DFT results

Q: What does rev-vdW-DF2//r2SCAN+rVV10 give for the etch step (*Ge)(*Si)SiF2 → the surface without it + SiF2(g) (SiF2 leaving; once the site has reacted with 1 F2; Ge in place of one of the site's Si neighbours) on Si(100)-(2×1), with one F on each dimer atom (1.18 nm² cell) (remark: r2SCAN+rVV10 missed its lab check on barriers; no saddle was found)?
A: The E_a is 2.43 eV and the max_(i<j) (E_j − E_i) along the reaction path, including desorption is 2.43 eV.

Task: estimate the rev-vdW-DF2//r2SCAN+rVV10 result for the etch step (*O)3SiH + HF(g) + H2O(g) → (*O)2SiHF + *OH + H2O(g) (HF breaking the Si-O back bond, with H2O as the proton's relay) on α-cristobalite SiO2(101) surface with 4.9 single silanols/nm² (periodic slab with a lateral area of 1.63 nm²) (remark: r2SCAN+rVV10 missed its lab check on barriers).
Answer: activation energy E_a with respect to the adsorbed reactant state 1.13 eV, E_TS (relative to separated reactants) -0.16 eV and reverse barrier from the adsorbed products 0.21 eV